Crystal, Space group, Case, Method, Remark, Result
SiH on Ru(10-11), -, -, optB88-vdW//rev-vdW-DF2, the same calculation in rev-vdW-DF2 missed its lab check, formation energy with SiH4(g) and H2(g) as reference states -2.24 eV
gaseous P(SiH3)3, -, name: tris(silyl)phosphine, r²SCAN-D4//ωB97X-D3(BJ), not checked against measurements; the ion is at best metastable, electron affinity E(optimized neutral) − E(optimized anion) 0.11 eV; vertical photodetachment energy of the anion 1.60 eV
an isolated pair of neutral Li and Mn atoms, -, "lowest electronic state found, spin-unrestricted", scalar-relativistic r²SCAN, -, S² expectation value at an internuclear distance of 0.07 Å 2.00; S² expectation value at an internuclear distance of 0.1 Å 2.00; S² expectation value at an internuclear distance of 0.125 Å 2.00; S² expectation value at an internuclear distance of 0.15 Å 2.01; S² expectation value at an internuclear distance of 0.2 Å 2.01; S² expectation value at an internuclear distance of 0.25 Å 2.01
amorphous InGaZnO4, -, "In atom (bonded to 5 O and 1 H; to 5 O without the defect; 2.17 Å from the defect) at an O vacancy holding two H (charge 0; as two H on metals; the missing O was bonded to 1 In, 1 Ga and 1 Zn; nearest metals Ga at 1.9 Å, Zn at 2.3 Å, In at 2.5 Å, Ga at 2.8 Å and Ga at 3.1 Å)", LAK on r²SCAN geometries, "such values missed their lab check, which had only other elements; a learned potential made the glass; includes a lasting rearrangement of the glass", ¹¹⁵In NMR quadrupolar coupling parameter C_Q 202 MHz
organosilicate glass (SiCOH) with two methyl groups to three Si (modelled as Si27C18O45H54), -, "reaction Si-O + H2 → Si-H + H-O of one molecule with one Si-O bond, at one 1.63 Å bond picked for a low transition state, with the attacked Si bonded to 3 O and 1 C, and the leaving O to 2 Si at an angle of 134° to the bond", r²SCAN+rVV10, not checked against measurements; the glass is a bond-switching model, ΔE(free molecule + empty glass → pre-reaction complex) 0.05 eV
ordered Hf0.5Zr0.5O2, Pc, "silicon atom occupying a hafnium lattice site complexed with a fluorine atom occupying an oxygen lattice site, chemically ordered alloy, most stable configuration at every charge state", DD-r²SCAN, its two charges lie on unlike sites or axes; not checked against measurements, trap level Et − Ev (+1/-1) 5.50 eV; linear pressure coefficient of ε(+1/-1) − E_VBM 8 meV/GPa; pressure coefficient of EC − ε(+1/-1) 5 meV/GPa
reaction AlCpI* → AlI* + (Cp)* on Al-terminated θ-CuAl2(001), -, -, harmonic transition-state theory on RPBE//rev-vdW-DF2, -, "log10 of the forward rate coefficient in s⁻¹ at 200 °C 6.9; log10 of the forward rate coefficient in s⁻¹ at 300 °C 7.5; log10 of the forward rate coefficient in s⁻¹ at 400 °C 8.0; log10 of the reverse rate constant in s⁻¹ at 300 °C, per site at unit coverages 8.5"
gas-phase abstraction from SiHCl3 by NH2 to form SiCl3 and NH3, -, -, ωB97X-D3(BJ), -, length of the reacting Si–H bond in the first reactant 1.47 Å; Mayer bond order in reactant 1 of the Si–H bond involved in the reaction 0.94; first reactant's Hirshfeld charge on silicon 0.35 e
"monoclinic HfO2, space group P21/c, doped with nickel (9.38% of cation sites) and containing 4.69% compensating oxygen vacancies", -, "unstressed, disorder represented by a single Hf29Ni3O61 quasirandom cell", HSE06 on r²SCAN+rVV10 geometries, not checked against measurements, energy relative to the polar orthorhombic Pca2_1 phase -56.4 meV per formula unit
the gas-phase reaction Nb(NtBu)(NEt2)3 + H2O → Nb(NtBu)(NEt2)2(OH) + HNEt2, -, -, r²SCAN-D4//PBE0-D3(BJ), not checked against measurements, reaction enthalpy ΔHr at T = 298 K -53.8 kJ/mol
a-HfO2 with a surface OH coverage of 6.7 per nm², -, "reaction OH* + EtOH → OEt* + H2O (EtOH = ethanol), A = 1.19 nm² per cell", optB88-vdW//r²SCAN+rVV10, not checked against measurements; one patch of a glass that a learned potential made, "ΔE, separated reactants → adsorbed products -1.01 eV; overall reaction energy, separated reactants to separated products -0.09 eV; reaction energy for desorption of the gaseous product 0.91 eV"
HfN, Fm-3m, "randomly placed Mo atoms on Hf sites, 2.9 per 100 lattice sites, or 6% of the Hf sites", GGA-PBEsol, -, typical dNN(Mo–Mo) 4.82 Å; typical distance d(Mo–Hf) to the closest Hf atom 3.03 Å; typical distance d(Mo–N) to the closest N atom 2.24 Å; typical dNN(Hf–Hf) 3.13 Å; typical distance d(Hf–N) to the closest N atom 2.22 Å; typical dNN(N–N) 3.12 Å
"hydroxylated bixbyite Y2O3(111) [3.1 bridging OH nm⁻², 2.1 OH nm⁻² → Cl]", -, "reaction OH(surface) + 1/2 Cl2(g) → Cl(surface) + 1/2 O2(g) + 1/2 H2(g), surface area of 1.94 nm² per cell", HSE06//r²SCAN+rVV10, not checked against measurements, "cumulative average reaction energy up to this coverage, starting from zero 0.71 eV"
gas-phase reaction Si(CH3)3(N(C(CH3)(NCH3))(CH3)) → Si(CH2)(CH3)(N(C(CH3)(NCH3))(CH3)) + CH4, -, -, ωB97M(2)//PBE0-D3(BJ), not checked against measurements, reaction enthalpy ΔrH at T = 298 K 169.9 kJ/mol
CdTe (cadmium telluride), F-43m, "90° Shockley partial dislocation, Burgers vector 1/6⟨112⟩, line along ⟨110⟩, glide plane (111), core structure: glide set, unreconstructed, dipole array with cores 22 Å apart", r²SCAN, "not checked against measurements; the cell has little or no gap, so it may not be converged", "minimum bond angle at the Te core 98 °; max. bond angle, Te dislocation core 122 °"
an isolated pair of neutral Zn and Os atoms, -, "lowest electronic state found, classical scattering by the repulsive part of the potential, by centre-of-mass energy", scalar-relativistic CCSD(T), not checked against measurements, diffusion cross-section Q⁽¹⁾ at E = 100 eV 4.42 Å²
amorphous In2O3 (a-In2O3), -, "O atom (bonded to 4 In at 2.10 to 2.33 Å), melt-quench model no. 3, without defects", LAK on r²SCAN geometries, such values missed their lab check; a learned potential made the glass, ¹⁷O C_Q 2.36 MHz
freestanding 2-cation-layer (100) slab cleaved from bulk C2/m β-Ga2O3, -, "indices in the a, b, c = 12.2, 3.0, 5.8 Å setting, adsorbate-free", one-shot HSE06 on r²SCAN+rVV10 orbitals and geometries, not checked against measurements; the k-mesh can miss a band edge, average ionization potential of the two surfaces 8.18 eV; electron affinity averaged over both surfaces 4.20 eV; theoretical bandgap (counting any surface states) 3.99 eV
perovskite BaZrO3, -, "(001) film at 0% biaxial strain, space group C2/m, pseudocubic axes a ≤ b", DFT-LDA, the same calculation in r2SCAN+rVV10 missed its lab check; its symmetry isn't settled; r2SCAN+rVV10 missed a lab check of how strain shifts anatase's soft mode, soft-mode frequency along the a axis 108 cm⁻¹; soft-mode wavenumber along b 109 cm⁻¹; soft TO mode frequency for E ∥ c 122 cm⁻¹; fraction of the a-axis ionic permittivity due to the soft mode 0.52; soft-mode fraction of the ionic dielectric constant along b 0.58; soft-mode fraction of the ionic dielectric constant along c 0.40
solid Ru(C12H17O)(C5Me5) (C12H17O has SMILES C=C(C)C=C1C=C([O-])CC(C)(C)C1), -, "molecular crystal, sp. gr. P21/c, Z(primitive) = 4", r²SCAN-D4//rev-vdW-DF2, the same calculation in rev-vdW-DF2 missed its lab check on differences between like compounds, magnitude of the static lattice energy (vibrations neglected) 118.9 kJ/mol; heat of sublimation at 298 K (approximated as static energy − 2RT) 113.9 kJ/mol; D4 vdW part of the vibrationless sublimation energy 75.4 kJ/mol
bare (10-10) facet of AlN, -, "etch step (*Cl)2(*N)AlCl → the surface without it + AlCl3(g) (AlCl3 leaving; once the site has reacted with 3 Cl2), surface area of 0.93 nm² per cell", ωB97M-V//r²SCAN+rVV10, not checked against measurements; no saddle was found, activation energy Ea 2.61 eV
Cu atom inserted into amorphous Zn2SiO4, -, "charge +1, Fermi level at the gap centre, ⟨lowest-energy site⟩ averaged over the simulation cells", r²SCAN+rVV10 on r²SCAN geometries, not checked against measurements; a learned potential made the glass, solution energy with respect to elemental bulk Cu 0.26 eV; E_sol (ref. free Cu atom) -3.87 eV
amorphous In-Ga-Zn oxide (In:Ga:Zn = 4:1:1), -, "Ga atom (bonded to 5 O at 1.87 to 2.06 Å), defect-free, quenched sample 1", HSE06 on r²SCAN geometries, such values missed their lab check; a learned potential made the glass, ⁷¹Ga QCC (C_Q) 11.9 MHz
interstitial O2 in a-InGaZnO with In:Ga:Zn = 10:1:1, -, "at a void-edge site hosting molecular O2 (S = 1) at q = 0, neither O coordinated to a metal", DD-PBE0, "a learned potential made the glass; not checked against measurements, and a related check on crystals missed; one site in one model", trap depth Ec − Et (0/-1) 0.63 eV
wurtzite GaN, P6_3mc, "gallium monovacancy complexed with a fluorine atom occupying a nitrogen lattice site, charge 0, spin 1/2, about C1 symmetry, nucleus: F with 3 Ga at 2.06 to 2.11 Å, part of the defect, 3.62 Å from the atom with the most spin", PBEsol on HSE06 geometries, in a test radical the isotropic part was over 25% off the all-electron value, isotropic ¹⁹F hyperfine coupling constant -5.42 MHz; ¹⁹F axial hyperfine parameter (A∥ − a_iso)/2 1.05 MHz
C on the Si site at the (110) twin boundary in MnP-type NiSi, -, "substitutional at a Si site 1.0 Å from the GB plane, one solute per 0.68 nm²", r²SCAN, not checked against measurements, E_seg vs. substitutional solute in bulk NiSi (E_seg < 0: segregation favored) -0.39 eV
HF on 1 ML OH-capped 4H-SiC(0001) (one OH atop each top Si), -, "molecular adsorption, coverage 1.02 nm⁻²", HSE06-D3//r²SCAN+rVV10, not checked against measurements; an idealized termination, "E_slab+ads − E_slab − E_ads,free -0.47 eV"
gas-phase reaction WOF4 + SiH4 → W(O)HF3 + SiH3F, -, -, r²SCAN-D4//PBE0-D3(BJ), not checked against measurements, reaction enthalpy ΔHr at T = 298 K 23.5 kJ/mol
Ti(N(CH3)2)2Cl2* + AlI3* → Ti(N(CH3)2)2Cl* + AlClI3* on the Al-terminated Al3Ti(110) surface, -, -, harmonic transition-state theory on optB88-vdW//rev-vdW-DF2, "the same calculation in rev-vdW-DF2 missed its lab check on barriers; a bond is so stretched that an adsorbate may be little more than its pieces; the program warned about an electronic state; only an estimate, as no saddle converged; further bonds break past the saddle", "log10 of the reverse rate constant in s⁻¹ at 300 °C, per site at unit coverages 6.7"
otherwise H-passivated Si(001)-(2×1) surface, -, "band of the Ge-Si stretch of SiH3 bonded to Ge (mixed with the motion of the slab's own bonds; one mode per cell) at the reacting site after the step Si2H6(g) → SiH3* + SiH3* (at the two atoms of one dimer (bare Si and bare Ge)), in-plane cell area of 2.4 nm²", r²SCAN+rVV10, the product may have lower forms, harmonic frequency 352 cm⁻¹; harmonic band position after H → D exchange 338 cm⁻¹
Al(CH3)2F adsorbed on the Al/Ir termination of IrAl(110), -, -, r²SCAN+rVV10//rev-vdW-DF2, the same calculation in rev-vdW-DF2 missed its lab check on binding energies, "adsorption Gibbs free energy ΔG_ads(T, p) at T = 200 °C and p = 10 Pa, harmonic approximation -0.94 eV; adsorption Gibbs free energy ΔG_ads(T, p) at T = 300 °C and p = 10 Pa, harmonic approximation -0.65 eV; adsorption Gibbs free energy ΔG_ads(T, p) at T = 400 °C and p = 10 Pa, harmonic approximation -0.37 eV"
clean copper (111) surface, -, "reaction [C5H4N]* + MoO2Cl2 → Cl* + [C5H4N]MoO2Cl* at a full inhibitor layer of pyridine (bound by pyridine → C5H4N* + ½ H2; 4.7 per nm²), A = 1.48 nm² per cell", r²SCAN+rVV10, not checked against measurements, "ΔE, separated reactants → adsorbed products 0.12 eV"